r²SCAN with spin–orbit coupling run on monoclinic AgAs2 [P21/c], holes (remark: The undoped crystal's own electrons and holes change the coefficient by 10 μV/K or more up to 10¹⁸ per cm³ at 600 K and up to 10¹⁹ at 900 K, and the second set's often at heavier doping and lower temperature too. Those values, of which some even have their sign reversed, hang on the gap, and on giving electrons and holes the same relaxation time. r2SCAN usually makes a gap too narrow. HSE06 gives these bands a gap of 0.95 eV) finished: highest power factor normalised by the relaxation time at 300 K with a Seebeck coefficient of magnitude no less than 100 microvolts per K = 18 ×10¹⁰ W/(m K² s)